{"formula": "rhombohedral NbAgCo₃Ni", "sg": "R3m, #160", "xc": "HSE06", "remark": "doubtful: the cells may be in different spin or electronic states, so their differences needn't come from the stated change", "lowest zone-center optical phonon frequency (negative if imaginary) [cm⁻¹]": 125.9}
{"formula": "rhombohedral InAl₇As₅Sb₃", "sg": "R3m, #160", "xc": "r2SCAN", "lowest zone-center optical phonon frequency (negative if imaginary) [cm⁻¹]": 29.43}